With r2SCAN ΔSCF on r2SCAN+rVV10 geometries, we obtain for a C atom (in CH2Zn; bonded to 2 H and Zn) of the adsorbed product of the step O-ZnMe* + H → O-Zn(CH2)* + H2 (earlier: ZnMe2 binds at O-H and loses Me as CH4) on OH-terminated α-cristobalite SiO₂(101) bearing 4.9 single Si–OH groups per square nanometer (coverage 0.61 per nm²) (remark: not checked against measurements; the product may have lower forms; about the mean of a spin-split line) an initial-state part of the C 1s shift (relative to C bonded to 3 H and Zn in gaseous ZnMe2) of 1.08 eV.